Calculations on Li2AgAsS4 in I-4 with HSE06 yield a calculated least direct gap of 2.67 eV. With r²SCAN+U+rVV10, we obtain for MnInO(AsO4) in Cc a largest atomic moment of 4.19 μB, a magnetisation of 0.00 T and a lead of parallel spins over the best other order of -14 meV per magnetic atom. Calculations on K8Ag2WS8 in C2 with r²SCAN yield a density of 2.62 g/cm³, an energy above competing phases of 38 meV/atom and a cohesive energy of 3.38 eV/atom. With G₀W₀@r²SCAN, we obtain for CsHgF2 in P-4m2 (start: r²SCAN) a least direct gap by G0W0 from r2SCAN of 3.74 eV and an excess of the least direct gap over the band gap by G0W0 from r2SCAN of 0.54 eV. Calculations on BaCr2Te4 in C2/m with r²SCAN yield a density of 5.95 g/cm³, an energy above competing phases of 48 meV/atom, a cohesive energy of 3.47 eV/atom and a states at Fermi level of 0.30 per eV per atom. Calculations on rock-salt LaSe in Fm-3m with derived from ABINIT (r²SCAN) and from the RPA on formation and cohesion (on r²SCAN's orbitals) yield an excess of the RPA's formation energy over the functional's of 0.13 eV per atom. Calculations on Y2Be2ZrO7 in C2/c with r²SCAN yield a net moment of 0.0 μB per atom. Calculations on YNi2C2 in Pm with r²SCAN yield an energy of formation of -0.3 eV per atom. With r²SCAN, we obtain for CrRh2Pt in P4/mmm an energy of formation of -0.2 eV per atom. With r²SCAN, we obtain for Hf3Ti4Fe16In in P-43m a volume of 14 Å³ per atom. Calculations on KBaCu2Ti2S6 in Amm2 with r²SCAN (remark: the magnetic order is undecided) yield a largest atomic moment of 0.45 μB, a magnetisation of 0.05 T, a size of the spin polarisation at Fermi level of 100 % and a lead of parallel spins over the best other order of 0.0 meV per magnetic atom. Calculations on V3Mn6AlSi2 in Immm with r²SCAN yield a bulk modulus of 111 GPa. Calculations on FeIn4Si5 in P3m1 with r²SCAN (remark: the magnetic order is undecided) yield a largest atomic moment of 0.74 μB, a magnetisation of 0.00 T and a size of the spin polarisation at Fermi level of 1 %. Calculations on C26H26O2N10S14 in P-1 with HSE06+D3 yield a volume of 12 Å³ per atom. With r²SCAN+U, we obtain for FeOBr (iron(III) oxybromide) in Pca21 an energy of formation of -1.2 eV per atom. With PBEsol+DMFT at 600 K with a fixed double counting, paramagnetic, we obtain for MgNi6Ga in P4/mmm (double counting: fixed, bands: pbesol, kelvin: 600) a paramagnet's gap by DMFT of 0.0 eV, a mass enhancement by DMFT of 1.73, an electronic heat capacity coefficient γ by DMFT, per formula unit of 56.5 mJ/(mol K²), a paramagnet's largest lasting local moment along one axis by DMFT of 0.21 μB and a largest instantaneous local moment along one axis by DMFT of 1.01 μB.